Simulation summary

- NbTaP in Pnma: DFT-r2SCAN interband part of Im ε(ω) at a photon energy of 3 eV 16, interband part of Im ε(ω) at a photon energy of 5 eV 11
- KAsS3 in P2_1: r2SCAN+rVV10 shifted to the HSE06 gap index of refraction along b at a wavelength of 589 nm 2.34, index of refraction at 589 nm for light polarized 12° from the c-axis 2.47, n (λ = 589 nm, E at 21° to a) 2.75
- TlRb2TeS in P2_1/m: r2SCAN+rVV10 reflectance at a wavelength of 450 nm 21 %, reflectance at a wavelength of 550 nm 17 %, reflectance at a wavelength of 633 nm 15 %, reflectance at a wavelength of 650 nm 16 %
- PtIr4Nb5 in P4/mmm: DFT-r2SCAN average interband ε₂ between 800 and 2500 nm 26
- ZnCuHfSc in F-43m: DFT-r2SCAN theoretical band gap including spin-orbit coupling 0.00 eV
- C6H8N2O3 in P-1: r2SCAN+rVV10 energy offset between the first and second valence bands 0.02 eV
- SrTl2P2O6 in C2/m: DFT-r2SCAN formation energy relative to the convex hull 43 meV/atom, E_coh 4.94 eV/atom, ρ 5.94 g cm⁻³, ΔH_f (incl. SOC) -2.202 eV/atom
- AgBa6P in P-31c: DFT-r2SCAN net spin moment 0.0 μ_B/atom
- C17H19NO3 in P21: r2SCAN+rVV10 conduction-band effective mass 24.00 m_0
- AlAmTaO5 in C2/c: DFT-r2SCAN average Al Bader charge 2.56 e, average Am Bader charge 1.72 e, average Ta Bader charge 3.00 e, average O Bader charge -1.46 e
- Ga2Ru3Sc2 in C2/m: DFT-r2SCAN N_3d(E_F) of Sc in states/(eV·Sc atom) 0.17, N_4d(E_F) of Ru in states/(eV·Ru atom) 0.37, N_4s(E_F) of Ga in states/(eV·Ga atom) 0.016, N_4p(E_F) of Ga in states/(eV·Ga atom) 0.13
- InPd2Np2 in P4/mbm: DFT-r2SCAN theoretical bandgap 0.0 eV